With DFT-HSE06, we obtain for hexagonal Ti3Rh3Ni2B (P-62m, no. 189) a computed E_gap of 0.00 eV. Calculations on triclinic Cs2K2AgAuSb2 (P-1, no. 2) with rev-vdW-DF2 yield a volume of 37.6 A^3/atom. With WC, we obtain for tetragonal Sc2AsN (P4/mmm, no. 123) a near-Fermi-level density of states (DOS, window half-width ≈ 0.2 eV) of 0.079 states/eV per atom. Calculations on monoclinic CSi5 (C2/m, no. 12) with MACE-MPA-0 (machine-learned potential) (remark: doubtful: it relaxed to a cell whose proportions differ from the given one's by over 8%) yield a volume of 16.5 A^3/atom. With DFT-PBEsol, we obtain for tetragonal CsCuC2 (P4/mmm, no. 123) a GH of 13.15 GPa, a Young's modulus E in the Hill approximation of 34.38 GPa, a stiffness matrix element C11 of 24.96 GPa, a stiffness matrix element C12 of 14.79 GPa and a stiffness matrix element C13 of 0.18 GPa. Calculations on orthorhombic ordered Mg0.5Zn0.5O (Cmmm, no. 65) (under 1.5 GPa pressure) with PET-MAD-S 1.6 (machine-learned potential) yield a mean κ_lat (T = 300 K) of 27.42 W/(m·K) and an orientation-averaged phonon thermal conductivity at room temperature for isotopically pure material of 29.22 W/(m·K). Calculations on trigonal Au2ZrCl6 (P-3m1, no. 164) with DFT-PBEsol (remark: doubtful) yield a direction-averaged hole mass mh (harmonic mean) of 0.676 m_e. With DFT-HSE06, we obtain for hexagonal LuSc3N4 (P-6m2, no. 187) (remark: doubtful: it includes the strain energy of another functional's geometry) a formation enthalpy of -1.94 eV per atom.